Calculated properties

[RPBE//rev-vdW-DF2] RuO(cymene) adsorbed on Ru(10-15) precovered with 8.9 O per nm², 1.69 nm² cell, cymene: p-cymene (remark: the same calculation in rev-vdW-DF2 missed its lab check on clean surfaces; the layer rearranges into a higher form than its reference, and a lower one may exist; a bond is so stretched that an adsorbate may be little more than its pieces; the layer has a lower arrangement that the search missed; the search may have missed a lower arrangement of the layer; it binds differently on the clean surface): ΔE_ads relative to the clean surface (positive = weaker adsorption) = 1.50 eV
[r²SCAN on HSE06 geometries] wurtzite aluminum nitride (P63mc), Sc(Al)-Ti(Al) pair, charge -1, spin 1, about Cs symmetry, nucleus: Al with 4 N at 1.84 to 1.90 Å, 3.18 Å from the atom with the most spin, mean of 2 alike (remark: the isotropic part lacks core polarization): ²⁷Al isotropic hyperfine coupling constant = 11.9 MHz, ²⁷Al dipolar hyperfine coupling b (A∥ = a_iso + 2b) = 0.78 MHz
[RPBE at r²SCAN's lattice] monoclinic ZrO2 (P21/c), Ta on Zr's site next to interstitial H, charge -1, C1 symmetry: H-Ta bond distance at the defect site = 1.804 Å
[B3LYP-D4/C-PCM] transition state 1 of the Si(GeH3)2(OH)-GeH3 + NH2O⁻ reaction in water (Si–Ge scission, cluster model of SiGe), 3 further explicit waters, etchant at 1 mol/L, associative path; at this point: Si-O forms and H transfer: length of the Si–Ge bond to the leaving group = 2.396 Å, modulus of the imaginary frequency ωi = 109 cm⁻¹, d(Si–O) of the forming bond = 2.405 Å, attack angle relative to the bond to the leaving group = 82 °
[harmonic transition-state theory on optB88-vdW//rev-vdW-DF2] CHCCHC(a) → CHCCH(a) + C(a) on the rhodium (100) surface (remark: the same calculation in rev-vdW-DF2 missed its lab check on barriers): decadic logarithm of the forward rate coefficient in s⁻¹ at 200 °C = 4.0, decadic logarithm of the forward rate coefficient in s⁻¹ at 300 °C = 5.6, decadic logarithm of the forward rate coefficient in s⁻¹ at 400 °C = 6.8, log10(k_rev/s⁻¹) at 300 °C, per site at unit coverages = 2.2
[GGA-PBEsol] molybdenum disilicide (I4/mmm), randomly placed Mo atoms on Si sites, defect site fraction 12.2/100 overall, 18% on Si sites, spin-polarized with FM initial guess (remark: a cell changed shape, which a film might not allow; relaxed without spin): d_min(Mo–Mo) = 2.39 Å, smallest separation between any molybdenum atom and its nearest silicon neighbour = 2.43 Å, d_min(Si–Si) = 2.49 Å
[rev-vdW-DF2] reaction Al(CH3)3* → Al(CH3)2* + CH3* on Al/Ni-terminated NiAl(110) precovered with 1.2 dmap per nm², 1.64 nm² cell, dmap: 1-dimethylamino-2-propoxide (remark: this method missed its lab check on clean surfaces' barriers; counts from the reactant's rearranged layer; the top may be too high, as its layer is in a higher form than the reactant's; the search may have missed a lower arrangement of the layer; it binds differently on the clean surface; the clean surface's cell may differ in width): coverage-induced shift of the transition-state energy from its clean-surface value, both relative to the gas phase = 0.20 eV
[r²SCAN] amorphous Ga-Zn oxide (Ga:Zn = 2:1), O atom (bonded to 2 Ga and 1 Zn; 2.98 Å from the defect) at interstitial H (charge -1; as H on metal; nearest metals Ga at 1.6 Å, Zn at 1.8 Å, Ga at 2.9 Å, Ga at 3.2 Å and Zn at 3.2 Å) (remark: such values missed their lab check; a learned potential made the glass; usually not the lowest form at this charge): electric quadrupole coupling constant C_Q of the O-17 nucleus = 4.98 MHz, quadrupole asymmetry parameter η = 0.78
[RPBE ΔSCF on r²SCAN+rVV10 geometries] clean C54-TiSi2(001), O atom (bonded to Si and Ti of the surface) of reacted SO2 (split into 2 × O (on Si and Ti) and S (on Si and Ti)), adsorbed at a surface density of 0.64 × 10¹⁴ per cm² (remark: its lab check passed, but had no case like this; the thin slab distorts; the surface is metastable, as it has a lower form; other products may be lower): O 1s core-level binding energy relative to EF (calibrated against one experimental peak) = 529.90 eV
[HSE] HfZrO4 (P-1), interstitial Ag, an ordered alloy (remark: a lower state may be missing; the carriers may be the host's own; less sure for a partly filled d or f shell; the host's gap may be too narrow; this method missed its lab check): E(3+/2+) - E_VBM = 1.19 eV, E_CBM - E(3+/2+) = 4.26 eV, E(2+/1+) - E_VBM = 1.56 eV, E_CBM - E(2+/1+) = 3.89 eV, E(1+/1−) - E_VBM = 4.71 eV, E_CBM - E(1+/1−) = 0.74 eV
[LDA] tetragonal (P42/nmc) ZrO2 with Sc on 6.25% of the cation sites and H on 3.12% of the anion sites, stress-free, one quasi-random Zr30Sc2O62H2 cell (remark: not checked against measurements): average ion-clamped dielectric constant ε∞ = 5.61
[r²SCAN] a-In-Ga-O (cation ratio In:Ga = 1:1), O atom (bonded to 3 In and 1 Ga at 2.02 to 2.33 Å), quenched, defect-free, sample ID 6 (remark: such values missed their lab check; a learned potential made the glass): electric quadrupole coupling constant C_Q of the O-17 nucleus = 2.06 MHz, quadrupole asymmetry parameter η = 0.46
[HSE] zircon-type hafnium silicate, La(Hf)-Va(O) pair, -2 charge state, S = 1/2, symmetry close to Cs: total net spin on hafnium atoms = 0.42 electrons, total net spin on lanthanum atoms = 0.16 electrons, total net spin on oxygen atoms = 0.25 electrons, total net spin on silicon atoms = 0.16 electrons
[HISS] interstitial O near the β-Ga2O3(-201)/a-Al2O3 interface, 4.2 Å into the β-Ga2O3 from interface 1, bonded to 2 O at charge +2, bonded to 3 Ga at charge -2 (remark: one site in one model; shallow levels aren't counted; its depth differs with its charge): ground-state charge q at the p-type limit (EF = VBM) of β-Ga2O3 = 2 e, thermodynamically stable charge state with Fermi level at the conduction band edge of β-Ga2O3 = -2 e
[HSE06-D3(BJ)//r²SCAN+rVV10] amorphous Al2O3 with 7.2 F per nm², ligand transfer F* + CCl4 → Cl* + CFCl3, which hands Cl to a top Al atom (originally bonded to 2 O and 2 F), 1.11 nm² cell (remark: r2SCAN+rVV10 missed its lab check on barriers; a higher saddle may lie on the way; a lower path may exist; one patch of a glass that a learned potential made; the saddle may be that of another motion; the surface is metastable, as it has a lower form): energy barrier from the adsorbed state = 1.44 eV, transition-state energy vs. reactants at infinite separation = 0.78 eV, reverse barrier from the adsorbed products = 1.31 eV, overall energy barrier, desorption included (largest energy rise from any state to any later state) = 1.44 eV
[harmonic transition-state theory on rev-vdW-DF2] the reaction Al(CH3)(Cp)* → Al(Cp)* + CH3* on Al/Cu-terminated θ-CuAl2(101) (remark: this method missed its lab check on barriers): decadic logarithm of the forward rate coefficient in s⁻¹ at 200 °C = 5.8, decadic logarithm of the forward rate coefficient in s⁻¹ at 300 °C = 6.9, decadic logarithm of the forward rate coefficient in s⁻¹ at 400 °C = 7.7, log10(k_rev/s⁻¹) at 300 °C, per site at unit coverages = 6.0
[PBEsol at r²SCAN's lattice] zinc telluride (F-43m), Al(Zn)-Va(Te) pair, charge +1, Cs symmetry, local vibrational mode: the 2nd highest of 4 (remark: the structure may be metastable in r2SCAN): harmonic wavenumber for a supercell of 64 lattice sites with single-k-point sampling = 262 cm⁻¹
[r²SCAN+rVV10] BiSbTe3 (P2/m), Ga on Sb's site, an ordered alloy: nearest-neighbor Ga-Te distance (charge state 0) = 2.67 Å, magnitude of the Ga displacement from its lattice site for defect charge 0 = 0.64 Å
[r²SCAN] amorphous Ga2O3 (a-Ga2O3), Ga atom (bonded to 4 O; 2.72 Å from the defect) at an O vacancy (charge +2; the missing O was bonded to 3 Ga; nearest metals Ga at 1.6 Å, Ga at 2.5 Å, Ga at 2.7 Å, Ga at 3.2 Å and Ga at 3.3 Å) (remark: not checked against measurements; a learned potential made the glass; without the cell's charged background, about 0.2 eV higher per unit of positive charge; with the core hole its sign may differ): Ga 1s binding energy shift in the initial-state approximation, relative to the Ga mean in the pristine film = 0.77 eV, Ga 1s BE shift (initial state only, same atom, defective minus pristine) = 0.56 eV
[HISS + one-dimensional multiphonon theory with HSE06 coupling] wurtzite gallium nitride, Mg(Ga)-Va(Ga) pair, net spin moment: 3 μB for charge -1, 2 μB for charge -2 (remark: the spin is unsure; the pair isn't bound at some charges; from an extrapolated curve; other routes probably dominate; such values missed their lab check badly, and real capture can be far faster): direct nonradiative multiphonon electron capture cross section at T = 300 K, initial charge state -1 = 1.1e-23 cm², direct multiphonon-emission cross section for valence-band hole capture at 300 K, q = -2 = 1.2e-20 cm²
[r²SCAN+rVV10] solid LaCl3 (P63/m), etch reaction LaCl3(s) + 3 CH3OH(g) → La(OCH3)3(g) + 3 HCl(g): ΔE_rxn per atom removed (overall reaction) = 5.32 eV
[HSE06 on r²SCAN geometries] InGaZnO4:Re (R3m, 11.1% substitution on the Zn site, [Re] = 1.4×10²¹ cm⁻³), crystal with Ga and Zn in separate layers, ordered array of neutral dopants, lattice fixed at undoped r2SCAN, site symmetry 1, no SOC (remark: this method missed its lab check; another form is close in energy, and other methods may prefer it): optical effective mass along the c axis (undoped host, rigid bands, same electron concentration) = 0.534 m₀, optical effective mass for E ⊥ c (pure host, rigid bands, equal electron count) = 0.424 m₀
[rev-vdW-DF2] H3SiNMe2 adsorbed on the clean Ni(100) surface, coverage 1.04 per nm², reacted: split into SiC2H6N (on Ni) and 3 × H (on Ni), 3 Si-H bonds opened (remark: the same calculation in r2SCAN+rVV10 missed its lab check): reactive adsorption energy from the gas (negative if exothermic) = -3.91 eV
[r²SCAN] a-In-Ga-O (cation ratio In:Ga = 1:2), O atom (bonded to 1 In and 2 Ga; 2.58 Å from the defect) at an O vacancy (charge +2; the missing O was bonded to 2 In and 1 Ga; nearest metals In at 2.2 Å, In at 2.3 Å, Ga at 2.8 Å, Ga at 3.3 Å and Ga at 3.5 Å) (remark: not checked against measurements; a learned potential made the glass; includes a lasting rearrangement of the glass; without the cell's charged background, about 0.2 eV higher per unit of positive charge; with the core hole its sign may differ): O 1s binding energy shift in the initial-state approximation, relative to the O mean in the pristine film = 0.94 eV, O 1s BE shift (initial state only, same atom, defective minus pristine) = 0.59 eV